## Co3(BO3)2 (P21212)
r2SCAN+U results
√⟨u²⟩ per Cartesian component for Co at 298 K: 0.073 Å
√⟨u²⟩ per Cartesian component for B at 298 K: 0.070 Å
√⟨u²⟩ per Cartesian component for O at 298 K: 0.077 Å

## YOS (Cmce)
r2SCAN results
average second-order on-site IFC of Y atoms: 202 N/m
average second-order on-site IFC of O atoms: 170 N/m
average second-order on-site IFC of S atoms: 141 N/m

## rubidium tin oxide (Rb2Sn2O3) (R-3m)
r2SCAN results
wavenumber of the most intense infrared band: 541 cm-1
IR intensity of the most intense mode: 4006 km/mol
total intensity of the IR-active modes: 5229 km/mol
ω_LO,max: 730 cm-1

## BiTeSe (C2/m)
r2SCAN + spin-orbit coupling results
remark: The undoped crystal's own electrons and holes change the coefficient by 10 μV/K or more up to 10¹⁹ per cm³ at 300 K, up to 10²⁰ at 600 K and up to 10²⁰ at 900 K, and the second set's often at heavier doping and lower temperature too. Those values, of which some even have their sign reversed, hang on the gap, and on giving electrons and holes the same relaxation time. r2SCAN usually makes a gap too narrow. HSE06 gives these bands a gap of 0.04 eV
σ_3/τ (undoped, 300 K): 0.23 ×10¹⁸ per Ω m s
σ_3/τ (undoped, 600 K): 1.7 ×10¹⁸ per Ω m s
σ_3/τ (undoped, 900 K): 4.6 ×10¹⁸ per Ω m s

## lanthanum tungsten oxide (La6WO12) (R-3), holes in the valence band
HSE06 + spin-orbit coupling results
remark: The holes are so heavy that they may hop rather than move in bands, which the calculation assumes
S at carrier concentration 1e+18 cm⁻³ and T = 900 K: 848 μV/K
S at carrier concentration 1e+19 cm⁻³ and T = 900 K: 650 μV/K
S at carrier concentration 1e+20 cm⁻³ and T = 900 K: 451 μV/K
S at carrier concentration 1e+21 cm⁻³ and T = 900 K: 251 μV/K

## molybdenum trioxide-II, conduction-band electrons
HSE06 + spin-orbit coupling results
S at carrier concentration 1e+18 cm⁻³ and T = 600 K: -678 μV/K
S at carrier concentration 1e+19 cm⁻³ and T = 600 K: -480 μV/K
S at carrier concentration 1e+20 cm⁻³ and T = 600 K: -285 μV/K
S at carrier concentration 1e+21 cm⁻³ and T = 600 K: -108 μV/K

## ScYO2Se (P21/m), holes in the valence band
r2SCAN + spin-orbit coupling results
S at carrier concentration 1e+18 cm⁻³ and T = 600 K: 645 μV/K
S at carrier concentration 1e+19 cm⁻³ and T = 600 K: 447 μV/K
S at carrier concentration 1e+20 cm⁻³ and T = 600 K: 253 μV/K
S at carrier concentration 1e+21 cm⁻³ and T = 600 K: 80 μV/K

## zinc cyanamide (R-3m), at 300 K
r2SCAN results
cubic anharmonic force as a percentage of the harmonic force at classical thermal displacements: 16
four-phonon share of heat-carrying phonon scattering in per cent: 18
percentage contribution of tunneling to thermal conductivity: 11